DFT results

Compound	Space group	System	Method	Remark	Result
Y8GaTe4S3	R-3m	neutral vacant Y site (Va_Y) (3-fold site), 32-atom cell, μi = μi(pure element)	PET-OMAD-S (machine-learned potential)	-	formation energy E_f 1.82 eV
BaCo2Si2	I4/mmm	Ga-on-Si substitution (Ga_Si), site fraction 1/10	SOGGA	-	electronic density of states near the Fermi level (within about 0.4 eV) 0.466 states/eV per atom
SrNi2As2O8	R-3	-	r²SCAN+rVV10	-	largest on-site spin moment 1.687 Bohr magnetons
(11-20)-oriented HfZrAsP surface	P-3m1	3.7-Å-thick slab	rev-vdW-DF2	-	computed Eg 0.00 eV
W2Ir9Pd	P4/mmm	neutral Ir-on-W antisite, 48-atom cell	r²SCAN	-	avg. 1NN radial relaxation around the defect (+ outward, − inward) 0.008 Å; maximum host-atom displacement 0.025 Å
(100)-oriented BaPt2Ga2 surface	P4/nmm	4.4-Å-thick slab	LDA	-	work function 3.04 eV
AgCu2I4	I-4	-	BLYP	-	electronic density of states near the Fermi level (within about 0.4 eV) 0.763 states/eV per atom
In3S4	C2/m	-	rev-vdW-DF2	-	cell parameter a 6.709 Å; b 3.861 Å; unit-cell parameter c 12.38 Å; D_calc 4.984 g/cm^3; average nearest-neighbor distance 2.619 Å; mean separation ⟨d⟩ between indium and its 3 closest neighbors 2.602 Å
HfZrO4	I41md	neutral O vacancy (site 2 of 5), 48-atom cell	PBE0-1/3	-	computed max. energy gap near EF 3.559 eV; computed highest occupied to lowest unoccupied eigenvalue gap 3.345 eV
Ba5Au2Ga	I4/mcm	neutral Ga vacancy, 32-atom cell, from the pure elements	PBEsol	-	formation energy E_f 0.97 eV
(110)-oriented strontium metavanadate surface	C2/m	6.7-Å-thick slab	SevenNet-l3i5 (machine-learned potential)	-	surface energy γ 0.27 J m⁻²
TlAlPo2	I4/mcm	(101) surface, 10.7 Å film	PBEsol	-	ionization energy 4.60 eV
Hf3ZrSe6Te2	Cm	sheet, 2 layers	r²SCAN+D3(BJ)	-	ionization energy 5.23 eV
BiSbSe2Te	P2_1/m	two-dimensional structure, N = 2 layers	rVV10	-	E_vac − E_CBM 5.06 eV
W3MoGeSi7	Imm2	neutral vacant W site (Va_W) (next to 2 Ge and 8 Si), 36-atom cell, μi = μi(pure element)	r²SCAN+SOC	doubtful: it includes the strain energy of another functional's geometry	formation energy E_f 2.90 eV
(101)-oriented IrCo4Al5 surface	P4/mmm	11.2-Å-thick slab	BEEF-vdW	-	largest on-site spin moment 1.554 Bohr magnetons
(001)-oriented MoPt2 surface	Immm	12.4-Å-thick slab	r²SCAN	-	work function 5.51 eV
Ca3ZnAl3Ge2	P-62m	-	OFR2	-	electronic density of states near the Fermi level (within about 0.4 eV) 0.309 states/eV per atom
MnFeS2	P-4m2	two-dimensional structure, N = 2 layers	HSE06+D3(BJ)	-	electronic density of states near the Fermi level (within about 0.2 eV) 0.338 states/eV per atom; DOS spin polarization near EF 98.70 %; largest on-site spin moment 3.920 Bohr magnetons
RhCo3	P63/mmc	neutral C interstitial, 24-atom cell, Co-rich	PBEsol	-	formation energy E_f 0.60 eV
PdNiGe	P4/nmm	Bi-on-Ni substitution (Bi_Ni), site fraction 1/8	BEEF-vdW	doubtful: it includes the strain energy of another functional's geometry	substitution energy 4.17 eV
Rh5Ni	P4/mmm	-	SevenNet-l3i5 (machine-learned potential)	-	mean atomic volume 13.8 Å^3/atom
BaAgZn2	R-3m	-	HISS+SOC	-	computed Eg 0.00 eV
CdGa2Se2Te2	C2	As-on-Te substitution (As_Te), site fraction 1/10	GW (G₀W₀@r²SCAN)	-	computed max. energy gap near EF 1.079 eV; computed highest occupied to lowest unoccupied eigenvalue gap 1.079 eV
anti-NiAs-type niobium nitride	-	Re-on-Nb substitution (Re_Nb), site fraction 1/18	r²SCAN	-	substitution energy 3.80 eV
hexagonal Pd2Ge	-	Bi-on-Ge substitution (Bi_Ge) (site 1 of 2), dopant: Bi, 5.56%	MVS	-	electronic density of states near the Fermi level (within about 0.4 eV) 0.218 states/eV per atom
L12 AuCu3	-	Ti-on-Au substitution (Ti_Au), site fraction 1/8	r²SCAN	doubtful	substitution energy 0.24 eV
AgHg2InS4	Cm	-	PBEsol	-	minimum optical phonon frequency ω_min at the Γ point (imaginary modes negative) 23.54 1/cm
Pt7In	Fm-3m	Pb-on-In substitution (Pb_In), site fraction 1/4	r²SCAN	-	cell parameter a 7.973 Å; mean dopant-site bond length (CN = 12) 2.856 Å; change in average atomic volume 0.804 %
VRuTe3	R-3	-	PBEsol	doubtful: the cell and its end members may not have kept one structure	ΔH_mix relative to Ru2Te3 (R-3) and V2Te3 (R-3) -18.54 meV per atom
strontium tungstate	C2/c	Ag-on-W substitution (Ag_W), site fraction 1/4	SOGGA11	doubtful: it includes the strain energy of another functional's geometry	substitution energy 13.97 eV
CrPd2Au6	C2/m	-	PET-OMat-S (machine-learned potential)	not the ground state	minimum optical phonon frequency ω_min at the Γ point (imaginary modes negative) 68.66 1/cm